At the SevenNet-0 (machine-learned potential) level, IrCo9 in P-6m2 shows an enthalpy of formation of 0.04 eV per atom. At the DFT (r2SCAN) level, MnAlSi in I4mm shows a theoretical smallest direct gap of 1.128 eV.